First-principles data

| Crystal | Symmetry | Case | lab value | Functional | Remark | Result |
|---|---|---|---|---|---|---|
| B2 ScAg | Pm-3m | - | - | LDA | - | density of states within about 0.4 eV of the Fermi level 1.004 states/eV per atom |
| PdAuCuIn | F222 | - | - | PBEsol | - | density of states within about 0.4 eV of the Fermi level 0.344 states/eV per atom; highest zone-centre vibration of the computed cell 197.3 cm⁻¹ |
| WMo | P2₁/m | - | - | OFR2 | - | density of states within about 0.4 eV of the Fermi level 0.557 states/eV per atom |
| MnPt | Pmma | - | MnPt (P4/mmm): ordered moment 4.3 μB (for Mn, atomically ordered) | OFR2 | - | density of states within about 0.4 eV of the Fermi level 0.475 states/eV per atom; largest spin moment on one atom 3.806 μB |
| HfZr₂Cu | P4/mmm | - | - | BEEF-vdW | - | density of states within about 0.4 eV of the Fermi level 0.922 states/eV per atom |
| ZrMn₄Cu | F4̄3m | - | - | LDA | - | density of states within about 0.4 eV of the Fermi level 1.248 states/eV per atom |
| HfTiNi₂W₂ | Imm2 | - | - | PBEsol | - | density of states within about 0.4 eV of the Fermi level 1.188 states/eV per atom; shear modulus (Hill average) 71.05 GPa; Young's modulus (Hill average) 191.2 GPa; highest zone-centre vibration of the computed cell 310.4 cm⁻¹; Poisson's ratio (Hill average) 0.345; longitudinal speed of sound in a polycrystal 4.804 km/s |
| Lu₃Sc₃TaO₁₂ | R3 | - | - | PBEsol | doubtful: the average over energy may be far from the value at the Fermi level itself, and can even change the other way | density of states within about 0.4 eV of the Fermi level 0.536 states/eV per atom |
| TiCuAg | P6₃/mmc | - | - | MS1 | - | density of states within about 0.4 eV of the Fermi level 0.693 states/eV per atom; energy of mixing from TiCu2 and TiAg2 in the P6/mmm structure 21.90 meV/atom |
| W2TiMoS8 | Pmm2 | - | - | LDA | - | density of states within about 0.4 eV of the Fermi level 0.297 states/eV per atom |
| Au₂SiBi₂ | P2₁/m | - | - | PBEsol+D3 | - | density of states within about 0.4 eV of the Fermi level 0.425 states/eV per atom |
| Ti₄MoWAl₆ | C2/m | ε_[010] = +0.8%, uniaxial | - | r2SCAN | - | density of states within about 0.4 eV of the Fermi level 0.576 states/eV per atom; energy relative to the unstrained cell 0.328 meV/atom; uniaxial stress, positive in tension 1.179 GPa |
| TiMo₃S₅Te₃ | P3m1 | - | - | rVV10 | - | density of states within about 0.4 eV of the Fermi level 0.314 states/eV per atom |
| Sc₆Zn₂HgAl₃ | Cmmm | - | - | LDA | - | density of states within about 0.4 eV of the Fermi level 0.682 states/eV per atom |
| Sc₃Hf₂ZrRu₆ | Immm | - | - | r2SCAN+rVV10 | - | density of states within about 0.4 eV of the Fermi level 0.479 states/eV per atom; energy of mixing from ScZrRu2 and ScHfRu2 in the Fm-3m structure -0.020 meV/atom |
| NaTiFeBiO6 | R3 | - | - | LDA | - | density of states within about 0.4 eV of the Fermi level 0.353 states/eV per atom; spin polarisation near the Fermi level 21.77 %; largest spin moment on one atom 3.250 μB |
| CrAu3 | Pm-3m | - | - | HSE06 | - | density of states within about 0.4 eV of the Fermi level 0.238 states/eV per atom; spin polarisation near the Fermi level -22.27 %; largest spin moment on one atom 4.200 μB |
| Ba₂Y₂Zn₃Ag₅ | P1 | - | - | r2SCAN+SOC | - | density of states within about 0.4 eV of the Fermi level 0.648 states/eV per atom |
| PtPd2Al | I4/mcm | - | - | HISS | - | density of states within about 0.4 eV of the Fermi level 0.391 states/eV per atom |
| GeP | C2/m | - | - | LDA | - | density of states within about 0.4 eV of the Fermi level 0.090 states/eV per atom |
| Cr₂Ni₃AuPd₂ | Fmmm | - | - | PBEsol | - | density of states within about 0.4 eV of the Fermi level 1.155 states/eV per atom; spin polarisation near the Fermi level 70.12 %; shear modulus (Hill average) 94.36 GPa; Young's modulus (Hill average) 243.9 GPa; highest zone-centre vibration of the computed cell 286.9 cm⁻¹; largest spin moment on one atom 2.716 μB |
| Zn3CoN | P4/mmm | - | - | TM | - | density of states within about 0.4 eV of the Fermi level 0.385 states/eV per atom; spin polarisation near the Fermi level -20.31 %; largest spin moment on one atom 0.733 μB |
| Pd₄AgAu₃ | R3̄m | - | - | LDA | - | density of states within about 0.4 eV of the Fermi level 0.794 states/eV per atom |
| HfTi₅Mo₂Ga₄ | C2/m | (001) in-plane biaxial strain of +2.4%, no out-of-plane cell relaxation | - | HSE06 | - | density of states within about 0.4 eV of the Fermi level 0.361 states/eV per atom; energy relative to the unstrained cell 19.18 meV/atom; mean in-plane stress, positive in tension 7.524 GPa |